At the rigid-ion Morse (force field) level, SrMgO2 (P4/mmm) (remark: doubtful: the cell and its end members may not have kept one structure) shows an enthalpy of mixing ΔH_mix from the Fm-3m end members SrO and MgO of 349.5 meV atom⁻¹.
According to PET-OMat-S (machine-learned potential), MgHgS2 (P-4m2) (remark: doubtful) has a Tr(κL)/3 at 300 K of 2.568 W/m-K, a 300 K lattice thermal conductivity (LTC) transverse to the c axis of 3.179 W/m-K, a c-axis κ_lat at 300 K of 1.345 W/m-K and a mean phonon thermal conductivity κph at 300 K, excluding phonon-isotope scattering of 2.605 W/m-K.